First-principles data

* α-cristobalite SiO2(101) with 4.9 single silanols per nm², surface O atom (bonded to Si, and to Mo of the adsorbate; 0.3 Å below the adsorbate-free surface's top heavy atom) beside the adsorbed product of the step O-MoCl4* + H2O2 → O-MoCl3(OOH)* + HCl (earlier: MoCl5 binds at O-H and loses Cl as HCl), coverage 0.61 per nm²: r²SCAN+rVV10 (remark: the product may have lower forms) length of the O–Si bond 1.66 Å, surface–adsorbate O–Mo bond length 1.83 Å
* (0001) surface of 4H-SiC with every top-layer Si atom terminated by a single OH, surface O atom (bonded to Si, and to W of the adsorbate; 0.1 Å above the adsorbate-free surface's top heavy atom) beside the adsorbed product of the step O-H* + WF6 → O-WF5* + HF, surface coverage 1.02 nm⁻²: r²SCAN+rVV10 (remark: an idealized termination; the product may have lower forms) length of the O–Si bond 1.72 Å, surface–adsorbate O–W bond length 1.85 Å
* zinc-blende Si<sub>0.5</sub>Ge<sub>0.5</sub>, O at an interstitial site neighboring a B substitutional on Si (O<sub>i</sub>–B<sub>Si</sub>), ordered alloy, charge -1, C1 symmetry (nearly Cs): RPBE at r²SCAN's lattice (remark: the structure may be metastable in r2SCAN) d(O–Si) at the defect (64-atom host supercell, 1 k-point) 1.623 Å, ⟨d(B–Ge)⟩ (defect B, 4 neighbors, 64-site cell, 1 k-point) 2.130 Å